DFT results

| Compound | System | Functional | Remark | Infrared intensity (per cell, field normal to the surface) [km/mol] |
|---|---|---|---|---|
| alpha-cristobalite SiO2 (101) surface carrying 4.9 × 10¹⁴ single silanols/cm² | band of the bend of OH bonded to Hf and Si (mixed with the Si-O stretch of OH bonded to Si; bend of OH bonded to Si; 2 modes per cell) at the reacting site before the step Hf-O-H* + Zr(NMe2)4 → Hf-O-Zr(NMe2)3* + HNMe2 (earlier: HfCl4 binds at O-H and loses Cl as HCl, then H2O replaces the grafted group's Cl with OH, releasing HCl (three times)), cell area 1.6 nm² | DFT-PBEsol | not checked against measurements | 210 |
| OH-covered monoclinic HfO2(-111) (2.3 terminal OH nm⁻², 2.3 bridging OH nm⁻²) | band of the Hf-O stretch of OH bonded to Hf (mixed with the torsion of OH bonded to Hf; one mode per cell) at the reacting site before the step O-H* + AlMe3 → O-AlMe2* + CH4, cell area 1.3 nm² | r2SCAN+rVV10 | not checked against measurements | 2.7 |
| bare (0001)-oriented Ru | band of the symmetric C-H stretch of CH3 bonded to three Ru (3 modes per cell) at the reacting site after the step AlMe2* → AlMe* + Me* (earlier: AlMe3 monomer dissociates at its bond to Me), cell area 1.0 nm² | r2SCAN+rVV10 | not checked against measurements; one Me had left the Al atom beforehand, which the equation doesn't show; the product may have lower forms | 1.5 |
| clean (100) face of germanium with p(2×2)-ordered buckled dimers | band of the C-H stretch of CH3 bonded to N (the lower in wavenumber of 2 such; one mode per cell) at the reacting site after the step SiMe3(NMe2) → SiMe3* + NMe2*, cell area 1.3 nm² | DFT-PBEsol | not checked against measurements; the product may have lower forms | 0.0 |
| 4H-SiC(0001):OH (1 OH per top Si) | band of the O-H stretch of weakly hydrogen-bonded OH bonded to Hf and Si (one mode per cell) at the reacting site after the step O-H* + HfCl4 → O-HfCl3* + HCl, cell area 1.0 nm² | DFT-PBEsol | not checked against measurements; an idealized termination; the product may have lower forms | 1.1 |
| bare silicon (001) surface with a 2×1 reconstruction | band of the bend of OH bonded to Si (mixed with the Si-O stretch of OH bonded to Si; one mode per cell) at the reacting site after the step H2O(g) → OH* + H* (at the two atoms of one dimer (bare Si and bare Ge)), cell area 2.4 nm² | rev-vdW-DF2 | not checked against measurements; the product may have lower forms | 70 |
| bare (110)-oriented Mo | band of the symmetric C-H stretch of CH2 bonded to C and three Mo (one mode per cell) at the reacting site after the step ZnEt2 → ZnEt* + Et*, cell area 1.1 nm² | DFT-PBEsol | not checked against measurements; the product may have lower forms | 0.2 |
| O/W(110) (2×1), 0.5 ML in threefold hollow sites | band of the antisymmetric W-O stretch of O bonded to three W (the lower in wavenumber of 2 such; 8 modes per cell), cell area 1.1 nm² | r2SCAN+rVV10 | not checked against measurements | 4.1 |
| β-Si3N4(0001) surface terminated with 6.0 NH2 and 6.0 NH per nm² | band of the antisymmetric C-H stretch of CH3 bonded to N (one mode per cell) at the reacting site after the step N-Hf(NH2)(NEtMe)2* + NH3 → N-Hf(NH2)2(NEtMe)* + HNEtMe (earlier: Hf(NEtMe)4 binds at N-H and loses NEtMe as HNEtMe, then NH3 replaces the grafted group's NEtMe with NH2, releasing HNEtMe), cell area 1.5 nm² | DFT-PBEsol | not checked against measurements; the product may have lower forms | 1.9 |
| In0.5Ga0.5P(001)-(2×2) surface covered by H | band of the rock of CH3 bonded to Zn (2 modes per cell) at the reacting site after the step Zn(CH3)2(g) + H* → ZnCH3* + CH4(g) (at a surface P atom; with one H on each dimer), cell area 1.3 nm² | rev-vdW-DF2 | not checked against measurements; the product may have lower forms | 4.4 |
| bare a-InGaZnO4 (amorphous InGaZnO4) surface | band of the antisymmetric Zn-O stretch of O bonded to Al and two Zn (one mode per cell) at the reacting site after the step AlMe2* → AlMe* + Me* (earlier: AlMe3 monomer dissociates at its bond to Me), cell area 1.2 nm² | r2SCAN+rVV10 | not checked against measurements; one small patch, and a learned potential made the glass; the product may have lower forms | 2.2 |
| hydroxylated bixbyite In2O3(111) surface with 3.4 bridging OH/nm² | band of the symmetric In-O stretch of OH bonded to three In (mixed with the In-O stretch of OH bonded to Hf and In; one mode per cell) at the reacting site after the step O-H* + HfCl4 → O-HfCl3* + HCl, cell area 1.8 nm² | rev-vdW-DF2 | not checked against measurements; noisy force constants; the product may have lower forms; less sure, as it couples to atoms that were held | 4.3 |
| Ir(111) with 0.25 ML of O in fcc hollows, (2×2) | band of the skeletal bend at CH bonded to two C and Ir (mixed with the skeletal bend at Ir bonded to two C and 9 Ir; bend of CH bonded to two C and Ir; the highest in wavenumber of 4 such; 2 modes per cell) at the reacting site after the step RuCp2 → Ru(C5H5)* + C5H5*, cell area 1.0 nm² | r2SCAN+rVV10 | not checked against measurements; the product may have lower forms | 0.4 |
| AlN(10-10), with one NH2 on each top Al and one H on each top N | band of the N-H stretch of weakly hydrogen-bonded NH bonded to Al and Hf (one mode per cell) at the reacting site after the step N-H* + Hf(NMe2)4 → N-Hf(NMe2)3* + HNMe2, 0.9 nm² cell | DFT-PBEsol | not checked against measurements; the product may have lower forms | 0.4 |
| bare (111)-oriented Al | band of the skeletal bend at C bonded to Al and O (mixed with the skeletal bend at Al bonded to 9 Al and C; motion of the slab's own bonds; one mode per cell) at the reacting site after the step Mo(CO)6 → Mo(CO)5* + CO*, cell area 1.1 nm² | r2SCAN+rVV10 | not checked against measurements; the product may have lower forms | 0.0 |